{"formula": "triclinic NbW3S2Se6", "sg": "P1", "case": "neutral vacancy on the W sublattice (VW) (site 1 of 3), 24-atom cell, from the pure elements", "xc": "PBE+D3(BJ)", "formation enthalpy [eV]": 4.8}
{"formula": "InS (indium sulfide)", "case": "2D sheet", "xc": "MS2", "electron affinity χ [eV]": 4.3}
{"formula": "chalcopyrite CdGeAs2", "sg": "I-42d", "case": "(110) surface, 4.2 Å film", "xc": "DFT-PBEsol", "electron affinity χ [eV]": 4.4}
{"formula": "Ni", "case": "(0001) surface slab, about 8 Å thick, with Fe for the outermost Ni", "xc": "WC", "work function [eV]": 4.9}